First-principles data

Compound & Symmetry & System & Method & Energy of formation [eV] \\
\hline
Ge$_2$SiN$_4$ & Pm & neutral Ge vacancy defect (Vac$_\text{Ge}$) (site 1 of 4), 42-atom simulation cell, with respect to the elemental phases & PBE & 8.76 \\